Simulation summary

Ag4Cu3 (space group C2/m) by DFT-PBEsol → volume 14.4 A^3/atom
Ni$_3$In (space group I4/mmm, #139) by DFT-PBEsol → lattice constant a 3.766 angstrom, unit-cell parameter c 7.034 angstrom, mass density 9.685 g/cm3, average nearest-neighbor distance ⟨d$_{NN}$⟩ 2.576 angstrom, shortest interatomic distance 2.576 angstrom